DFT results

Task: estimate the r2SCAN+SOC result for the (10-10) surface of LaPtPdIn (P63mc) (4.0 Å film).
Answer: surface energy per unit area 1.35 J/m^2